Relaxed structures from a DFT study of interstitial H near the interface of HfO2 on GaN(0001)

They can include metastable forms and reference structures, such as a clean host or a free molecule. Learned potentials proposed many of the starting structures, and made any amorphous part.

A periodic cell (Ga75H5Hf36N75O73, charge -1), relaxed in HSE06:
264
Lattice="11.4785 0 0 -0.4415 11.47 0 0.3635 -0.1144 23.3649" pbc="T T T"
N 10.197 7.798 0.01
N 8.805 2.378 0.117
N 5.772 3.215 0.128
N 1.805 6.961 0.11
N 6.69 0.288 0.236
N 0.488 1.495 0.243
N 6.961 8.57 0.224
N 0.965 10.155 0.191
N 2.678 3.84 0.294
N 10.981 4.649 0.295
N 7.979 5.542 0.297
N 4.906 6.334 0.261
N 4.109 9.262 0.304
N 9.296 10.822 0.393
N 3.628 0.856 0.475
Ga 0.53 8.338 0.662
Ga 8.778 8.99 0.719
Ga 10.583 2.777 0.798
Ga 7.55 3.69 0.782
Ga 4.455 4.495 0.795
Ga 1.365 5.206 0.822
Ga 9.779 6.065 0.829
Ga 2.722 10.493 0.829
Ga 8.435 0.677 0.93
Ga 6.632 6.811 0.949
Ga 3.481 7.486 0.929
Ga 5.815 9.979 0.904
Ga 5.357 1.493 0.95
Ga 2.202 2.085 0.955
Ga -0.36 11.248 0.993
N 0.487 8.303 2.72
N 8.869 9.052 2.745
N 10.637 2.92 2.784
N 7.568 3.737 2.78
N 4.463 4.495 2.789
N 1.365 5.24 2.796
N 9.765 6.033 2.781
N 2.711 10.582 2.834
N 8.451 0.664 2.87
N 5.359 1.457 2.888
N 2.238 2.17 2.889
N 6.673 6.785 2.877
N 3.553 7.537 2.863
N 5.806 9.882 2.86
N 11.081 11.334 2.914
Ga 3.585 0.896 3.445
Ga 8.88 2.46 3.437
Ga 5.802 3.253 3.429
Ga 2.7 3.977 3.413
Ga 11.076 4.721 3.38
Ga 8.011 5.512 3.432
Ga 4.893 6.269 3.435
Ga 1.772 7.033 3.418
Ga 10.213 7.82 3.388
Ga 7.126 8.584 3.433
Ga 4.037 9.331 3.43
Ga 0.955 10.055 3.429
Ga 9.307 10.818 3.446
Ga 6.684 0.181 3.478
Ga 0.466 1.667 3.466
N 6.698 0.175 5.42
N 3.599 0.932 5.399
N 0.485 1.705 5.418
N 8.897 2.472 5.402
N 5.813 3.25 5.387
N 2.709 4.006 5.383
N 11.086 4.759 5.366
N 8.016 5.533 5.393
N 4.914 6.297 5.394
N 1.806 7.056 5.384
N 10.211 7.825 5.367
N 7.134 8.588 5.398
N 4.045 9.341 5.394
N 0.945 10.098 5.4
N 9.325 10.861 5.402
Ga 8.465 0.681 6.018
Ga 5.372 1.456 5.984
Ga 2.268 2.212 5.978
Ga 10.657 2.992 6.03
Ga 7.579 3.753 6.006
Ga 4.481 4.516 5.992
Ga 1.371 5.274 5.991
Ga 9.78 6.048 6.004
Ga 6.682 6.809 6.006
Ga 3.579 7.566 5.995
Ga 0.487 8.325 6.016
Ga 8.894 9.089 6.03
Ga 5.807 9.857 6.011
Ga 2.717 10.613 5.993
Ga 11.093 11.38 6
N 5.402 1.459 7.928
N 2.287 2.231 7.929
N 4.504 4.528 7.945
N 2.726 10.637 7.944
N 8.482 0.696 7.974
N 10.678 3.018 8.008
N 7.6 3.767 7.959
N 1.382 5.3 7.964
N 9.779 6.075 7.977
N 6.685 6.83 7.973
N 3.583 7.584 7.96
N 0.488 8.345 7.977
N 8.903 9.123 7.989
N 5.813 9.872 7.963
N 11.102 11.417 7.96
Ga 3.633 0.962 8.517
Ga 5.832 3.237 8.537
Ga 2.73 4.018 8.514
Ga 0.952 10.143 8.543
Ga 6.714 0.181 8.575
Ga 0.539 1.72 8.575
Ga 8.902 2.477 8.582
Ga 11.099 4.822 8.616
Ga 8.012 5.558 8.586
Ga 4.912 6.321 8.576
Ga 1.823 7.087 8.587
Ga 10.204 7.854 8.64
Ga 7.139 8.619 8.609
Ga 4.049 9.368 8.572
Ga 9.356 10.899 8.633
N 3.675 0.988 10.442
N 2.767 4.035 10.448
N 6.749 0.178 10.523
N 5.863 3.23 10.473
N 7.993 5.572 10.545
N 4.886 6.337 10.545
N 4.045 9.39 10.528
N 0.964 10.171 10.474
N 0.581 1.752 10.552
N 8.916 2.486 10.551
N 11.108 4.865 10.622
N 1.806 7.109 10.568
N 10.198 7.888 10.608
N 7.139 8.646 10.555
N 9.384 10.931 10.602
Ga 10.697 3.035 11.04
Ga 5.431 1.457 11.136
Ga 2.397 2.257 11.066
Ga 7.59 3.771 11.101
Ga 4.537 4.502 11.051
Ga 1.468 5.279 11.098
Ga 6.671 6.88 11.117
Ga 0.489 8.438 11.116
Ga 2.729 10.699 11.055
Ga 11.603 -0.049 11.186
Ga 8.476 0.697 11.19
Ga 3.569 7.637 11.17
Ga 5.796 9.905 11.18
Ga 9.716 6.128 11.268
Ga 8.878 9.161 11.322
O 2.559 11.005 12.837
O 5.498 1.163 12.931
O 2.561 2.415 12.933
O 10.686 2.907 12.887
O 4.808 4.17 12.867
O 2.006 5.302 12.914
H 8.764 9.317 12.884
O 0.398 0.02 13.036
O 7.666 3.774 13.001
O 6.396 6.922 12.952
O 0.643 8.628 12.992
O 5.713 9.848 13.047
O 8.377 0.763 13.122
O 9.273 6.348 13.051
O 3.369 7.887 13.054
Hf 0.737 1.858 13.837
Hf 1.539 7.069 13.915
Hf 8.988 2.562 14.031
Hf 6.362 5.102 13.995
Hf 4.024 0.752 14.139
Hf 3.306 4.301 14.219
Hf 5.105 8.01 14.169
Hf 1.264 10.215 14.33
Hf 6.831 10.999 14.402
O 4.622 6.004 14.498
O 11.399 6.11 14.739
Hf 9.368 6.299 14.946
O 2.001 0.793 15.037
O 10.559 1.646 15.073
O 1.478 3.38 15.06
O 6.704 9.039 15.076
O 3.197 10.39 15.106
O 4.033 2.526 15.263
O 9.484 4.246 15.272
O 2.386 5.876 15.417
O 7.377 6.286 15.434
O 5.753 0.339 15.474
O 1.42 8.334 15.504
O 7.955 2.085 15.709
O 6.079 4.111 15.686
O 11.275 10.297 15.716
O 8.341 10.815 15.889
O 4.291 8.26 16.069
Hf 0.692 4.861 16.195
O 9.612 8.018 16.201
Hf 10.554 0.289 16.597
Hf 5.957 2.208 16.66
Hf 2.551 2.125 16.832
Hf 7.709 8.99 16.807
Hf 4.082 10.234 16.941
Hf 2.946 7.109 17.02
Hf 9.047 3.314 17.127
Hf 11.337 8.664 17.084
O 0.676 1.482 17.238
O 4.521 5.808 17.225
O 2.258 4.196 17.336
Hf 6.585 5.45 17.316
O 3.597 0.495 17.426
O 0.547 6.564 17.392
O 6.005 9.911 17.455
O 11.04 3.988 17.589
O 8.913 5.393 17.67
O 4.397 2.882 17.796
O 7.201 3.496 17.773
O 2.414 9.055 17.788
O 9.769 1.638 17.999
O 7.189 7.372 18.012
O 10.551 10.369 18.073
O 6.132 0.98 18.259
O 8.091 9.767 18.725
Hf 3.75 4.59 18.769
Hf 10.473 5.843 18.867
O 10.709 7.966 18.949
O 2.285 2.122 19.014
Hf 0.244 2.455 19.012
O 2.948 6.771 19.036
O 5.795 5.137 19.195
O 4.287 10.42 19.177
Hf 6.323 10.844 19.351
Hf 4.091 1.101 19.513
Hf 2.756 9.2 19.798
O 10.435 3.961 19.906
Hf 7.762 7.811 19.939
Hf 9.618 10.699 19.885
O 2.045 4.579 19.982
O 11.256 0.878 20.136
O 2.039 10.996 20.142
O 4.546 3.134 20.305
O 9.273 6.52 20.385
O 8.399 0.287 20.514
O 6.305 9.128 20.629
O 5.812 0.683 20.818
O 0.23 6.163 20.837
O 1.326 8.307 20.864
O 7.44 3.309 21.04
O 9.007 9.032 20.965
Hf 5.992 4.625 21.067
Hf 2.357 6.469 21.101
O 3.83 8.03 21.109
O 6.705 6.574 21.198
Hf 10.795 8.067 21.175
O 11.075 10.193 21.246
O 0.917 2.681 21.272
O 4.009 5.245 21.389
Hf 1.255 0.429 21.52
O 3.118 1.39 21.474
Hf 2.897 3.401 21.52
Hf 11.413 4.354 21.592
Hf 7.355 1.487 21.765
H 1.692 4.882 22.128
Hf 5.534 8.024 22.137
H 8.316 5.545 22.649
H 9.746 10.738 22.745
H 3.974 0.824 22.818

A periodic cell (Ga75H4Hf36N75O73), relaxed in r2SCAN:
263
Lattice="11.4785 0 0 -0.4415 11.47 0 0.3635 -0.1144 23.3649" pbc="T T T"
N 1.81 6.943 0.047
N 10.195 7.814 0.009
N 8.816 2.385 0.088
N 5.765 3.235 0.089
N 6.699 0.297 0.213
N 2.656 3.86 0.229
N 11.04 4.653 0.215
N 4.905 6.321 0.195
N 6.957 8.579 0.195
N 0.974 10.161 0.154
N 0.496 1.481 0.258
N 7.996 5.545 0.253
N 4.104 9.269 0.281
N 9.297 10.825 0.381
N 3.638 0.865 0.481
Ga 0.526 8.347 0.65
Ga 8.771 8.998 0.717
Ga 10.599 2.786 0.766
Ga 7.559 3.696 0.757
Ga 4.458 4.502 0.787
Ga 1.356 5.209 0.821
Ga 9.805 6.056 0.784
Ga 2.723 10.499 0.831
Ga 8.444 0.686 0.919
Ga 5.372 1.503 0.933
Ga 6.639 6.81 0.909
Ga 3.498 7.484 0.9
Ga 5.817 9.992 0.894
Ga 2.196 2.079 0.957
Ga -0.36 11.238 0.993
N 9.775 6.028 2.743
N 0.496 8.304 2.693
N 8.869 9.053 2.733
N 10.643 2.929 2.756
N 7.569 3.74 2.752
N 4.46 4.497 2.765
N 1.371 5.244 2.769
N 6.673 6.785 2.839
N 3.557 7.536 2.83
N 5.807 9.886 2.844
N 2.711 10.585 2.825
N 8.456 0.668 2.857
N 5.365 1.464 2.871
N 2.244 2.181 2.877
N 11.084 11.33 2.909
Ga 3.593 0.9 3.438
Ga 8.886 2.466 3.424
Ga 5.807 3.256 3.419
Ga 2.703 3.982 3.416
Ga 11.077 4.723 3.373
Ga 8.017 5.516 3.408
Ga 4.898 6.271 3.423
Ga 1.779 7.039 3.409
Ga 10.216 7.817 3.368
Ga 7.125 8.583 3.422
Ga 4.04 9.333 3.423
Ga 0.958 10.055 3.432
Ga 9.307 10.819 3.444
Ga 6.689 0.186 3.472
Ga 0.466 1.671 3.455
N 10.216 7.826 5.348
N 6.699 0.178 5.412
N 3.6 0.935 5.39
N 0.488 1.708 5.406
N 8.9 2.476 5.388
N 5.814 3.255 5.375
N 2.71 4.01 5.376
N 11.091 4.763 5.353
N 8.018 5.537 5.37
N 4.915 6.299 5.378
N 1.809 7.058 5.37
N 7.135 8.589 5.384
N 4.046 9.342 5.384
N 0.948 10.098 5.396
N 9.326 10.863 5.397
Ga 8.467 0.685 6.016
Ga 5.373 1.459 5.982
Ga 2.27 2.214 5.978
Ga 10.659 2.994 6.025
Ga 7.582 3.757 5.998
Ga 4.483 4.519 5.992
Ga 1.373 5.278 5.992
Ga 9.782 6.051 5.996
Ga 6.685 6.811 5.999
Ga 3.581 7.568 5.994
Ga 0.488 8.325 6.015
Ga 8.896 9.089 6.023
Ga 5.809 9.859 6.008
Ga 2.72 10.616 5.995
Ga 11.095 11.382 5.999
N 5.401 1.461 7.925
N 2.289 2.233 7.929
N 4.505 4.531 7.943
N 2.727 10.642 7.947
N 8.483 0.698 7.973
N 10.681 3.02 8.003
N 7.601 3.77 7.953
N 1.383 5.302 7.963
N 9.779 6.077 7.971
N 6.685 6.832 7.967
N 3.583 7.586 7.957
N 0.489 8.347 7.976
N 8.905 9.123 7.983
N 5.813 9.874 7.961
N 11.104 11.419 7.959
Ga 3.635 0.967 8.527
Ga 5.833 3.238 8.536
Ga 2.731 4.02 8.52
Ga 0.952 10.145 8.549
Ga 6.713 0.184 8.577
Ga 0.541 1.722 8.579
Ga 8.905 2.48 8.581
Ga 11.099 4.824 8.616
Ga 8.011 5.561 8.584
Ga 4.912 6.324 8.578
Ga 1.823 7.089 8.593
Ga 10.204 7.856 8.643
Ga 7.141 8.621 8.609
Ga 4.049 9.37 8.575
Ga 9.359 10.899 8.633
N 6.745 0.183 10.527
N 3.677 0.994 10.458
N 5.862 3.229 10.474
N 2.766 4.037 10.458
N 7.991 5.576 10.546
N 4.885 6.341 10.549
N 4.042 9.39 10.533
N 0.962 10.173 10.486
N 0.583 1.754 10.557
N 8.92 2.488 10.554
N 11.107 4.867 10.627
N 1.804 7.11 10.576
N 10.195 7.889 10.614
N 7.141 8.652 10.559
N 9.387 10.928 10.604
Ga 10.7 3.036 11.05
Ga 2.395 2.261 11.084
Ga 7.588 3.774 11.095
Ga 4.54 4.505 11.052
Ga 1.465 5.28 11.108
Ga 6.67 6.886 11.12
Ga 0.484 8.437 11.125
Ga 2.729 10.701 11.06
Ga 11.601 -0.043 11.198
Ga 8.478 0.695 11.182
Ga 5.435 1.461 11.156
Ga 3.565 7.638 11.181
Ga 5.794 9.907 11.183
Ga 9.714 6.128 11.27
Ga 8.877 9.163 11.337
O 2.558 11.01 12.845
O 10.693 2.91 12.902
O 4.819 4.169 12.87
O 1.996 5.293 12.935
H 8.765 9.312 12.895
O 5.512 1.169 12.962
O 2.557 2.433 12.96
O 7.655 3.77 12.996
O 6.386 6.94 12.958
O 0.627 8.622 13.009
O 0.393 0.038 13.056
O 8.387 0.753 13.114
O 9.261 6.34 13.057
O 3.35 7.887 13.071
O 5.692 9.863 13.05
Hf 0.74 1.865 13.873
Hf 1.522 7.062 13.936
Hf 8.975 2.557 14.007
Hf 6.373 5.118 13.992
Hf 4.02 0.745 14.156
Hf 3.314 4.304 14.214
Hf 5.088 8.015 14.178
Hf 1.263 10.207 14.334
Hf 6.813 11.021 14.398
O 4.62 5.997 14.513
O 11.394 6.084 14.772
Hf 9.359 6.286 14.953
O 2.007 0.786 15.055
O 10.557 1.687 15.123
O 1.514 3.365 15.149
O 6.679 9.058 15.072
O 3.198 10.36 15.111
O 4.051 2.534 15.285
O 9.416 4.237 15.253
O 2.394 5.863 15.444
O 7.364 6.325 15.445
O 5.726 0.32 15.5
O 1.416 8.319 15.532
O 7.926 2.038 15.68
O 6.106 4.12 15.688
O 11.261 10.277 15.7
O 8.342 10.805 15.887
O 4.297 8.234 16.099
O 9.604 8.014 16.203
Hf 0.7 4.864 16.251
Hf 10.544 0.257 16.581
Hf 5.943 2.214 16.639
Hf 7.697 8.965 16.783
Hf 2.563 2.176 16.859
Hf 4.084 10.233 16.94
Hf 2.959 7.067 17.044
Hf 9.043 3.262 17.09
Hf 11.321 8.649 17.087
O 0.715 1.435 17.27
Hf 6.613 5.429 17.321
O 4.54 5.778 17.273
O 3.586 0.516 17.428
O 0.51 6.566 17.43
O 2.22 4.268 17.49
O 5.998 9.905 17.461
O 11.012 3.942 17.582
O 8.9 5.383 17.64
O 4.404 2.918 17.815
O 7.218 3.465 17.773
O 2.444 9.015 17.816
O 9.762 1.592 17.993
O 7.178 7.362 18.007
O 10.584 10.362 18.075
O 6.124 0.993 18.249
O 8.102 9.757 18.7
Hf 3.803 4.638 18.868
Hf 10.408 5.846 18.86
Hf 0.219 2.388 18.992
O 10.634 7.959 18.957
O 2.301 2.242 19.066
O 2.883 6.606 19.055
O 5.843 5.106 19.22
O 4.289 10.464 19.193
Hf 6.345 10.858 19.335
Hf 4.138 1.128 19.475
Hf 2.728 9.299 19.792
O 10.406 3.937 19.903
Hf 7.765 7.817 19.919
Hf 9.62 10.673 19.872
O 1.937 11.046 20.029
O 11.224 0.858 20.144
O 4.603 3.092 20.329
O 9.232 6.484 20.385
O 8.417 0.287 20.489
O 1.825 4.612 20.5
O 6.304 9.154 20.602
O 5.841 0.692 20.805
O 1.31 8.342 20.817
O 7.477 3.324 21.026
O 0.201 6.213 20.979
O 8.981 9.029 20.982
Hf 6.038 4.646 21.125
O 3.829 8.071 21.064
O 4.001 5.225 21.234
Hf 2.356 6.576 21.152
O 6.699 6.603 21.188
Hf 10.77 8.074 21.198
O 0.945 2.567 21.322
O 11.064 10.182 21.259
Hf 1.243 0.407 21.534
O 3.167 1.29 21.459
Hf 2.975 3.279 21.546
Hf 11.463 4.3 21.497
Hf 7.388 1.492 21.743
Hf 5.549 8.071 22.111
H 8.354 5.539 22.6
H 9.741 10.744 22.732
H 3.992 0.801 22.819
